Task: estimate the r2SCAN result for substitutional Zn on the Ga site (4-fold site) in orthorhombic YAu₂Ga₂ (Cmme, #67) (site fraction 1/12).
Answer: density of states within about 0.4 eV of the Fermi level 0.407 states/eV per atom

Task: estimate the r2SCAN result for substitutional Sn on the Tl site in rhombohedral Y₃Tl (R-3m, #166) (biaxial ε_∥ = +0.75% on (111), doping level 1/9).
Answer: density of states within about 0.4 eV of the Fermi level 1.243 states/eV per atom

Q: What does HSEsol give for trigonal Ba₃Cu₄P₄ (P-3m1, #164)?
A: The density of states within about 0.4 eV of the Fermi level is 0.317 states/eV per atom.

Q: What does HISS give for substitutional Ni on the Pt site (site 1 of 2) in cubic Ti₆Pt₇Al₁₆ (Fm-3m, #225) (site fraction 1/7)?
A: The density of states within about 0.4 eV of the Fermi level is 0.221 states/eV per atom.

Q: What does HSE06 give for monoclinic NbMo₃As₆ (Cm, #8)?
A: The density of states within about 0.4 eV of the Fermi level is 0.325 states/eV per atom.

Task: estimate the PBEsol result for a neutral Pt antisite on the Cu site (site 4 of 4) in tetragonal Pt₂AuCu₉ (P4/mmm, #123) (48-atom supercell).
Answer: density of states within about 0.4 eV of the Fermi level 0.376 states/eV per atom

Task: estimate the HSE06 result for neutral B in an interstitial position in tetragonal Sc₂Rh₅P₂ (P4/mmm, #123) (36-atom supercell).
Answer: density of states within about 0.4 eV of the Fermi level 0.344 states/eV per atom

Task: estimate the r²SCAN+SOC result for tetragonal ZrIr₅P (P4/mmm, #123).
Answer: density of states within about 0.4 eV of the Fermi level 0.551 states/eV per atom